Computed values

Crystal  Space group  Case  Method  Remark  Result
AsSbSnZn  R3m, rhombohedral  p-type transport  r2SCAN with spin–orbit coupling  The undoped crystal's own electrons and holes change the coefficient by 10 μV/K or more up to 10¹⁹ per cm³ at 300 K, up to 10²⁰ at 600 K and up to 10²⁰ at 900 K, and the second set's often at heavier doping and lower temperature too. Those values, of which some even have their sign reversed, hang on the overlap, and on giving electrons and holes the same relaxation time. r2SCAN can close a real gap. HSE06 gives these bands a gap of 0.24 eV  thermoelectric power at 900 K and a carrier density of 1e+18 cm⁻³ -58 μV/K; thermoelectric power at 900 K and a carrier density of 1e+19 cm⁻³ -36 μV/K; thermoelectric power at 900 K and a carrier density of 1e+20 cm⁻³ 116 μV/K
BaCu₇K₃S₆  C2/m, monoclinic  electrons in the conduction band  r2SCAN with spin–orbit coupling  The undoped crystal's own electrons and holes change the coefficient by 10 μV/K or more up to 10¹⁹ per cm³ at 600 K and up to 10²⁰ at 900 K, and the second set's often at heavier doping and lower temperature too. Those values hang on the gap, and on giving electrons and holes the same relaxation time. r2SCAN usually makes a gap too narrow. HSE06 gives these bands a gap of 1.12 eV  thermoelectric power at 300 K and a carrier density of 1e+18 cm⁻³ -474 μV/K; thermoelectric power at 300 K and a carrier density of 1e+19 cm⁻³ -281 μV/K; thermoelectric power at 300 K and a carrier density of 1e+20 cm⁻³ -95 μV/K; thermoelectric power at 300 K and a carrier density of 1e+21 cm⁻³ -13 μV/K
Rb3Fe2S4  Pnma  at 300 K  r2SCAN+rVV10  -  κ_ph ∥ a 0.79 W/(m·K); lattice thermal conductivity κ_l in the b direction 1.0 W/(m·K); lattice thermal conductivity along the c axis 0.78 W/(m·K)
B₂H₄Li₂O₈  P2₁/c, monoclinic  -  r2SCAN+rVV10  -  mean Li on-site force constant 67 N/m; mean H on-site force constant 262 N/m; mean B on-site force constant 559 N/m; mean O on-site force constant 411 N/m
In₅Sb₃SnTe  P1, triclinic  -  HSE06 with spin–orbit coupling  -  thermopower S at 300 K (undoped, direction of third-highest electrical conductivity) -181 μV/K; thermopower S at 600 K (undoped, direction of third-highest electrical conductivity) -108 μV/K; thermopower S at 900 K (undoped, direction of third-highest electrical conductivity) -88 μV/K
BaGa₂O₄  Cmc2₁, orthorhombic  absolute temperature 600 K  DFT-r2SCAN  -  median free path of the heat carriers 16 nm; median group speed of heat-conducting phonon modes 2.4 km/s; median relaxation time τ of the heat carriers 6.0 ps
BaBiFMn  P4/nmm, tetragonal  -  r2SCAN+rVV10  -  mean Ba on-site force constant 84 N/m; mean Mn on-site force constant 77 N/m; mean Bi on-site force constant 100 N/m; mean F on-site force constant 53 N/m
Sr2AgCuSe2F2  P-4m2  -  DFT-r2SCAN  has imaginary modes; without LO-TO splitting  highest phonon wavenumber at q = 0 (without LO–TO splitting) 294 cm⁻¹
NiO₄PtZn  Imma, orthorhombic  -  r2SCAN+U  -  vibrational free energy at 50 K 69 meV per atom; vibrational free energy at 100 K 67 meV per atom; vibrational free energy at 200 K 59 meV per atom; vibrational free energy at 298 K 44 meV per atom; vibrational free energy at 600 K -38 meV per atom; vibrational free energy at 1000 K -202 meV per atom
AlBa₂ScTe₅  Cmc2₁, orthorhombic  absolute temperature 300 K  r2SCAN+rVV10  -  κ_ph ∥ a 2.6 W/(m·K); lattice thermal conductivity κ_l in the b direction 0.63 W/(m·K); lattice thermal conductivity along the c axis 0.94 W/(m·K)
AuIn₅Te₈  C2, monoclinic  -  r2SCAN+rVV10 and r2SCAN  -  second-order elastic constant C44 20.7 GPa; second-order elastic constant C55 9.1 GPa; second-order elastic constant C66 20.8 GPa; second-order elastic constant C15 0.0 GPa; second-order elastic constant C25 0.0 GPa; second-order elastic constant C35 0.1 GPa
SrCr4Se8  R-3m  at 600 K  r2SCAN+rVV10  metallic, and in good metals electrons carry most of the heat; the lattice part leaves out scattering by electrons, so may be too high  lattice thermal conductivity 1.3 W/(m·K); k_L (no isotope scattering) 1.3 W/(m·K); κ_L at 100 nm grain size 1.1 W/(m·K); phonon thermal diffusivity 0.80 mm²/s; C_V per unit volume 1.65 MJ/(m³ K); heat-capacity-weighted anharmonic linewidth (% of frequency) 4.4
CuLa₃S₇Si  P6₃, hexagonal  -  DFT-r2SCAN  -  largest electro-optic tensor element r_ij 1.01 pm/V; largest EO figure of merit n³r 16.1 pm/V; max. EO figure of merit n³r/ε_r (ε_r parallel to the field) 1.02 pm/V
ordered GeSe₀.₅S₀.₅  R3m, rhombohedral  -  r2SCAN with spin–orbit coupling  The undoped crystal's own electrons and holes change the coefficient by 10 μV/K or more up to 10¹⁹ per cm³ at 600 K and up to 10²⁰ at 900 K, and the second set's often at heavier doping and lower temperature too. Those values, of which some even have their sign reversed, hang on the gap, and on giving electrons and holes the same relaxation time. r2SCAN usually makes a gap too narrow. HSE06 gives these bands a gap of 0.64 eV  number density of carriers of each sign without doping at 300 K 1.7e+16 cm⁻³; number density of carriers of each sign without doping at 600 K 1.9e+18 cm⁻³; number density of carriers of each sign without doping at 900 K 1.2e+19 cm⁻³
BaGa₂Se₂Te₂  Cccm, orthorhombic  -  r2SCAN+rVV10  -  dω/dP of the highest-frequency phonon 4.2 cm-1/GPa; −d ln ω_max/d ln V 0.45; lowest Grüneisen parameter among modes from 50 cm-1 upward -0.2; B_0 28 GPa
Ag₂GeMgS₄  Pmn2₁, orthorhombic  -  DFT-r2SCAN  -  largest electro-optic tensor element r_ij 2.79 pm/V; largest EO figure of merit n³r 38.9 pm/V; max. EO figure of merit n³r/ε_r (ε_r parallel to the field) 4.78 pm/V
β-Na2S2  P63/mmc  -  DFT-r2SCAN  -  nearest-neighbour S–S distance 2.16 angstrom; nearest-neighbour Na–S distance 2.79 angstrom
GaMgO₄Rh  Imma, orthorhombic  p-type transport  r2SCAN with spin–orbit coupling  The undoped crystal's own electrons and holes change the coefficient by 10 μV/K or more up to 10¹⁸ per cm³ at 900 K, and the second set's often at heavier doping and lower temperature too. Those values hang on the gap, and on giving electrons and holes the same relaxation time. r2SCAN usually makes a gap too narrow. HSE06 gives these bands a gap of 2.60 eV  thermoelectric power at 900 K and a carrier density of 1e+18 cm⁻³ 573 μV/K; thermoelectric power at 900 K and a carrier density of 1e+19 cm⁻³ 528 μV/K; thermoelectric power at 900 K and a carrier density of 1e+20 cm⁻³ 334 μV/K; thermoelectric power at 900 K and a carrier density of 1e+21 cm⁻³ 154 μV/K
AsCdPSi  Cc, monoclinic  electrons in the conduction band  r2SCAN with spin–orbit coupling  -  peak relaxation-time-normalized power factor at 300 K 13 ×10¹⁰ W/(m K² s); peak relaxation-time-normalized power factor at 600 K 45 ×10¹⁰ W/(m K² s); peak relaxation-time-normalized power factor at 900 K 81 ×10¹⁰ W/(m K² s)
ZnSiAsP  I212121  -  HSE06 with spin–orbit coupling  -  intrinsic electrical conductivity divided by the relaxation time at 900 K 0.00012 ×10¹⁸ per Ω m s
YScO3  P63cm  -  DFT-r2SCAN  -  Kurtz–Perry effective second-harmonic generation coefficient d_KP 0.43 pm/V; maximum SHG coefficient d for parallel pump and harmonic polarizations 0.85 pm/V; nonlinear optical Miller delta δ_M 0.017 pm/V
Sm3TlC  Pm-3m  -  r2SCAN with spin–orbit coupling  The undoped crystal's own electrons and holes change the coefficient by 10 μV/K or more up to 10²⁰ per cm³ at 300 K, up to 10²¹ at 600 K and up to 10²¹ at 900 K, and the second set's often at heavier doping and lower temperature too. Those values hang on the overlap, and on giving electrons and holes the same relaxation time. r2SCAN can close a real gap. In the DFT code and without spin-orbit coupling, HSE06 gives these bands no gap  undoped Seebeck coefficient α at 300 K (scattering rate ∝ DOS) 2 μV/K; undoped Seebeck coefficient α at 600 K (scattering rate ∝ DOS) -12 μV/K; undoped Seebeck coefficient α at 900 K (scattering rate ∝ DOS) -32 μV/K
LaMnSbO6  P312  -  r2SCAN+U  -  mean vibrational wavenumber of the La sublattice 117 cm⁻¹; mean vibrational wavenumber of the Mn sublattice 349 cm⁻¹; mean vibrational wavenumber of the Sb sublattice 239 cm⁻¹; mean vibrational wavenumber of the O sublattice 451 cm⁻¹
GeO  Pmn21  holes  HSE06 with spin–orbit coupling  -  peak relaxation-time-normalized power factor at 300 K 6.8 ×10¹⁰ W/(m K² s); peak relaxation-time-normalized power factor at 600 K 20 ×10¹⁰ W/(m K² s); peak relaxation-time-normalized power factor at 900 K 37 ×10¹⁰ W/(m K² s)